Computed values

Formula	Space group	Case	Functional	Remark	Result
GaN	-	N vacancy (V_{N}), total magnetization (μB): 0 for q = +1, 1 for q = 0	DD-r2SCAN	from an extrapolated curve; such barriers missed their lab check, and real ones can be far lower	classical electron capture barrier at charge +1 from the configuration coordinate diagram 0.04 eV; nonradiative electron capture barrier in the Marcus approximation, charge state +1 before capture 0.05 eV; Marcus barrier height for hole trapping at the defect with charge 0 2.06 eV
4H-SiC	P63mc	Ta interstitial defect (Ta_{i}), total magnetization (μB): 1 for q = 0, 0 for q = -1	DD-r2SCAN	such barriers missed their lab check, and real ones can be far lower	classical electron capture barrier at charge 0 from the configuration coordinate diagram 0.02 eV; nonradiative electron capture barrier in the Marcus approximation, charge state 0 before capture 0.02 eV
monoclinic HfO2	-	Ni-for-Hf substitution (Ni_{Hf}), total magnetization (μB): 2 for q = -2, 1 for q = -3	DD-r2SCAN	the carrier changes its orbital on the way; one vibration describes it poorly; such barriers missed their lab check, and real ones can be far lower	classical electron capture barrier at charge -2 from the configuration coordinate diagram 0.38 eV
Si	-	complex formed by a vacancy and a vacancy (V_{Si}–V_{Si}), total magnetization (μB): 1 for q = +1, 0 for q = 0	HSE	may be a broken-symmetry spin state; such barriers missed their lab check, and real ones can be far lower	E_b,p (classical, CC diagram, q = 0 before capture) 0.13 eV; Marcus barrier height for hole trapping at the defect with charge 0 0.01 eV